Simulation summary

[r2SCAN meta-GGA] TaC (tantalum(IV) carbide) (space group Fm-3m, #225), vacancy-assisted Be migration, on Ta's site, paired with a vacancy of Ta: Bader charge on Be in the most stable configuration = 1.71 e, Be magnetic moment in the lowest-energy configuration = 0 μB, relaxation volume in the lowest-energy state = -4.5 Å^3, shortest Be-C distance in the lowest-energy state = 1.86 Å
[r2SCAN meta-GGA] wurtzite BeO (space group P63mc), F on O's site next to a vacancy of Be, charge -1, atom: Be with 3 O at 1.60 to 1.63 Å and 1 F at 1.68 Å, 1.7 Å from the defect: ground-state partial charge on beryllium from Bader analysis = 1.73 e, change in Be Bader charge relative to the perfect crystal = 0.01 e
[r2SCAN meta-GGA] TaN (space group P-6m2), interstitial Be: Be Bader charge = 1.06 e, μ(Be) = 0 μB, relaxation volume ΔV_rel = 6.0 Å^3, minimum Be-N distance = 1.68 Å
[r2SCAN meta-GGA] TiSi2 (titanium disilicide) (space group Cmcm, #63), Be_i diffusion, axes a < c < b: Bader charge on Be in the most stable configuration = 1.47 e, Be magnetic moment in the lowest-energy configuration = 0 μB, relaxation volume in the lowest-energy state = 9.8 Å^3, shortest Be-Si distance in the lowest-energy state = 2.08 Å, shortest Be-Ti distance in the lowest-energy state = 2.70 Å
[r2SCAN meta-GGA] Ir (iridium) (space group Fm-3m, #225), vacancy-assisted Be migration, on Ir's site, paired with a vacancy of Ir: q_Bader(Be) at the transition state = 1.63 e, local magnetic moment on Be in the transition state = 0 μB, V_rel (saddle point) = -7.0 Å^3, d_min(Be-Ir) at the TS = 2.24 Å
[r2SCAN meta-GGA] TiC (titanium(IV) carbide) (space group Fm-3m, #225), Be_Ti: Be Bader charge = 1.68 e, μ(Be) = 0 μB, relaxation volume ΔV_rel = 2.2 Å^3, minimum Be-C distance = 1.86 Å